| Crystal | Space group | System | Method | Minimum optical phonon frequency ω_min at the Γ point (imaginary modes negative) [1/cm] |
|---|---|---|---|---|
| AuCu6Si | P-6m2, no. 187 | - | PET-MAD-S 1.6 (machine-learned potential) | 70.99 |
| Ag2ZnSiO4 | Pc, no. 7 | +1.5% equibiaxial strain in (001) | HSE | 44.95 |
| La6BiPSe4 | C2/m, no. 12 | - | PET-OMat-S (machine-learned potential) | 66.37 |
| VSSe | P3m1, no. 156 | - | rVV10 | 15.47 |